Simulation summary

| compound | symmetry | functional | minimum over directions of the r2SCAN phonon-limited resistivity ρ at room temperature [μΩ·cm] | ρ_max/ρ_min over crystal directions in r2SCAN | phonon contribution to the resistivity at 77 K (Ziman formula, r2SCAN meta-GGA) [μΩ·cm] | phonon-limited (1/ρ)(dρ/dT) at room temperature from r2SCAN [% per K] | electron transport lifetime τ_tr at room temperature (Drude model, r2SCAN) [fs] | Drude plasma frequency calculated with r2SCAN [eV] |
|---|---|---|---|---|---|---|---|---|
| ordered Hf0.25Zr0.75N | R-3m, #166 | DFT (r2SCAN) | 16.34 | 1.14 | 1.81 | 0.417 | 4.4 | 8.06 |